First-principles data

When an O atom (bonded to 2 In and 1 Ga; 3.96 Å from the defect) at interstitial H (charge -1; as H on metal; nearest metals In at 1.9 Å, In at 1.9 Å, In at 2.9 Å, Zn at 3.3 Å and Ga at 3.4 Å) in amorphous phase of In-Ga-Zn-O with 2:1:1 cation stoichiometry is calculated with r2SCAN (remark: such values missed their lab check; a learned potential made the glass; usually not the lowest form at this charge), the quadrupole coupling C_Q of ¹⁷O is 4.77 MHz and the field-gradient asymmetry η is 0.84.
We ran r2SCAN-D4//ωB97X-D3(BJ) on the unimolecular gas-phase decomposition of CuCl(CO) to CuCl + CO (remark: not checked against measurements) and found that its bond dissociation energy at 0 K is 2.26 eV.
We ran optB88-vdW//rev-vdW-DF2 on the reaction Rh(MeCp)(chd)* → Rh(chd)* + (MeCp)* on Rh(211) (chd: 1,3-cyclohexadiene) (remark: this method puts whole depositions too far uphill) and found that its reaction energy (each species adsorbed separately) is -2.04 eV.
We ran r2SCAN+rVV10 on SiH2(NEt2)2 adsorbed on amorphous SiO2 with 4.1 Si-CH3 per nm² (coverage 0.69 per nm², intact) (remark: one small patch, and a learned potential made the glass) and found that its net Bader charge on the adsorbate is 0.01 e and its vacuum level shift on adsorption is 0.23 eV.
When tetragonal HfO2:Si,Ce (P42/nmc, 6.25% Si and 6.25% Ce relative to all cations) (stress-free, one quasi-random Hf28Si2Ce2O64 cell) is calculated with LDA (remark: the same calculation in r2SCAN+rVV10 missed its lab check; the tetragonal cell is distorted, and is tetragonal only on average; the cell is held, and may deform if free; linear only in small fields), the mean static permittivity (at fixed strain) is 35.9, the lowest principal static permittivity (at fixed strain) is 19.4, the middle principal static permittivity (at fixed strain) is 39.6 and the highest principal static permittivity (at fixed strain) is 48.8.
We ran ωB97X-D3(BJ) on gaseous SbH2(SMe)⁻ (doublet, anion of: dihydrido(methanethiolato)antimony) and found that its zero-point energy is 1.376 eV, its lowest harmonic wavenumber is 110 cm-1 and its highest harmonic wavenumber is 3090 cm-1.
When the Σ99 (7 7 10)[1-10] symmetric tilt grain boundary in bcc Mo is calculated with PBEsol (remark: the same calculation in r2SCAN missed its lab check), the grain boundary energy is 1.892 J/m².
When Co diffusing by the vacancy mechanism in TiC (titanium monocarbide) (space group Fm-3m) (on C's site, paired with a vacancy of C) is calculated with r2SCAN (remark: not checked against measurements), the solute-vacancy binding energy (positive if they attract) is 0.21 eV.
We ran r2SCAN on Si3N4 (trisilicon tetranitride) (space group P63/m) (β-Si3N4-type structure, in compression along [2-1-10], other stresses relaxed) (remark: on a k-mesh that may miss the band edges) and found that its calculated band gap (at 10% compressive strain) is 3.99 eV, its calculated band gap (at 12% compressive strain) is 3.63 eV, its calculated band gap (at 14% compressive strain) is 3.14 eV and its calculated band gap (at 14.2% compressive strain) is 3.07 eV.
We ran a collision-limit estimate on r2SCAN-D4//PBE0-D3(BJ) on the gas-phase reaction InCl2(O2CH) → InCl2 + O2CH (remark: not checked against measurements) and found that its log10 of an upper bound on the high-pressure rate constant in s⁻¹ (200 °C) is -19.5, its log10 of an upper bound on the high-pressure rate constant in s⁻¹ (300 °C) is -12.6 and its log10 of an upper bound on the high-pressure rate constant in s⁻¹ (400 °C) is -7.8.
When the vapor-phase conversion of Ru(CH2CHCH2)2 into RuH2(CH2CHCH2)2 via H2 oxidative addition is calculated with CCSD(T)//ωB97X-D3(BJ) (remark: the same calculation in ωB97M-V missed its lab check on activation energies; its basis overbinds saddles with such heavy atoms, so the barrier is probably too low), the transition-state enthalpy at 298 K (relative to the separated reactants, singlet path, step 2 of 2) is -74.2 kJ/mol.
When the gas-phase dissociative ionization e⁻ + Sb(vinyl)2 → Sb(vinyl)⁺ + C2H3 + 2 e⁻ is calculated with r2SCAN-D4//ωB97X-D3(BJ) (remark: not checked against measurements), the thermochemical threshold energy at 0 K is 10.50 eV.